cubic calcium difluoride, ε<sub>biax</sub> = +2% in the (001) plane, all other strains zero by DFT-PBE → calculated band gap 6.80 eV [measured: unstrained CaF2 (Fm-3m): band gap 12.1 eV (bulk)]
MgTaSc<sub>2</sub> (space group Pmm2, no. 25), under 8 GPa by SCAN → calculated band gap 0.00 eV